{"formula": "3C-silicon carbide", "experimental value": "hole mass = 0.45 m_e (3C)", "xc": "revPBE+D3(BJ)", "harmonic average of the effective mass of holes over crystal directions [m_e]": 0.502}
{"formula": "antifluorite lithium selenide", "sg": "Fm-3m", "xc": "GGA-PBEsol", "harmonic average of the effective mass of holes over crystal directions [m_e]": 0.557, "ω_max(Γ) of the simulation cell [1/cm]": 461.3}
{"formula": "ScYGaN3", "sg": "P3m1", "xc": "GGA-PBE", "harmonic average of the effective mass of holes over crystal directions [m_e]": 0.630, "VRH shear modulus G [GPa]": 88.24, "Young's modulus (Voigt–Reuss–Hill average) [GPa]": 228.4, "elastic constant C11 [GPa]": 340.5, "elastic constant C12 [GPa]": 125.6}
{"formula": "w-aluminum nitride", "case": "-2% isotropic strain within the (0001) plane", "experimental value": "unstrained AlN (P63mc): shear modulus = 137 GPa (ceramic, 298 K), C11 = 410 GPa; unstrained AlN (hexagonal, P63mc): Young's modulus = 310 GPa; unstrained AlN (wurtzite, P63mc): C12 = 149 GPa (298 K)", "xc": "GGA-PBEsol", "harmonic average of the effective mass of holes over crystal directions [m_e]": 0.867, "VRH shear modulus G [GPa]": 122.0, "Young's modulus (Voigt–Reuss–Hill average) [GPa]": 310.3, "elastic constant C11 [GPa]": 418.5, "elastic constant C12 [GPa]": 167.3}
{"formula": "zinc-blende boron nitride", "case": "at 2 GPa", "xc": "LDA", "harmonic average of the effective mass of holes over crystal directions [m_e]": 0.523}
{"formula": "cubic zinc sulfide", "case": "at 3 GPa", "experimental value": "ZnS (zincblende, F-43m) at ambient pressure: hole mass = 0.59 m_e (300 K)", "xc": "GLLB-SC", "harmonic average of the effective mass of holes over crystal directions [m_e]": 0.404}
{"formula": "MgZnSe2", "sg": "P3m1", "xc": "SCAN", "harmonic average of the effective mass of holes over crystal directions [m_e]": 0.400}
{"formula": "zinc-blende BP", "sg": "F-43m", "case": "at 4 GPa", "xc": "GGA-PBE", "harmonic average of the effective mass of holes over crystal directions [m_e]": 0.282}
{"formula": "rock-salt strontium sulfide", "sg": "Fm-3m", "case": "-0.75% isotropic strain within the (001) plane", "xc": "r²SCAN", "harmonic average of the effective mass of holes over crystal directions [m_e]": 0.555, "strain energy per atom [meV atom⁻¹]": 1.486, "average in-plane stress (σxx + σyy)/2 (tensile > 0) [GPa]": -1.059}
{"formula": "KNa2CuO2", "sg": "I4mm", "xc": "r²SCAN", "remark": "doubtful", "harmonic average of the effective mass of holes over crystal directions [m_e]": 2.977}
{"formula": "ordered K2Te0.75Se0.25", "sg": "Pm-3m", "xc": "PBEsol+D3(BJ)", "remark": "doubtful", "harmonic average of the effective mass of holes over crystal directions [m_e]": 2.411}
{"formula": "BeHgS2", "sg": "R3m", "xc": "GGA-PBEsol", "harmonic average of the effective mass of holes over crystal directions [m_e]": 0.322, "VRH shear modulus G [GPa]": 28.73, "Young's modulus (Voigt–Reuss–Hill average) [GPa]": 75.86, "elastic constant C11 [GPa]": 94.83, "elastic constant C12 [GPa]": 43.38}